First-principles data

HSE06 gives Ca5In in P-1 a density of states within about 0.4 eV of the Fermi level of 0.637 states/eV per atom.

PBEsol gives a sulfur-on-selenium substitution (next to 1 Se) in LaSe2 (lanthanum diselenide) in #14 (1 out of 16) a substitution energy of -0.1 eV.

HSE06 predicts that Fe3PtNi2 in P4/mmm has a density of states within about 0.2 eV of the Fermi level of 0.372 states/eV per atom, a spin polarisation near the Fermi level of -44.04 % and a largest spin moment on one atom of 3.406 μB.

r2SCAN+SOC gives a mercury-on-indium substitution in intermetallic AuIn in #194 (1 out of 16) (remark: doubtful: it includes the strain energy of another functional's geometry) a substitution energy of 0.5 eV.

r2SCAN gives Hg4N2ICl in #194 (remark: doubtful) a hole mass (harmonic mean over directions) of 0.854 m_e.

HSE06 predicts that a ruthenium-on-iridium substitution in sodium barium iridium hydride (NaBaIrH6) in #216 (1 out of 4) has a net spin moment of the cell of 1 μB and a largest spin moment on one atom of 0.940 μB.

HSE06 predicts that a neutral potassium vacancy (site 2 of 2) in TlK2SbCl6 in #146 (periodic cell with 30 atoms) (remark: doubtful) has a net spin moment of the cell of 0.500 μB and a largest spin moment on one atom of 0.136 μB.

HSE12 gives neutral ruthenium on the tungsten site (next to 4 Pt, 4 Ru and 4 W) in intermetallic W3Ru3Pt2 in #47 (periodic cell with 32 atoms) a density of states within about 0.4 eV of the Fermi level of 0.355 states/eV per atom.

HSE06 predicts that TaNb5W2 in I4/mmm (remark: doubtful: it includes the strain energy of another functional's geometry) has a formation energy of 0.0 eV/atom.

PBEsol predicts that a neutral cadmium vacancy (site 1 of 2) in cadmium mercury zinc telluride (Cd2Hg2Zn3Te7) in #8 (periodic cell with 42 atoms) has a calculated gap between filled and empty levels of 0.000 eV.

LDA gives a selenium-on-sulfur substitution (site 1 of 3) in Ga4TeS3 in #8 (1 out of 12) (remark: doubtful: it includes the strain energy of another functional's geometry) a substitution energy of 0.3 eV.

vdW-DF-cx gives a neutral gold vacancy in intermetallic Mg2Pd4AuBi in #166 (periodic cell with 32 atoms) a density of states within about 0.4 eV of the Fermi level of 0.400 states/eV per atom.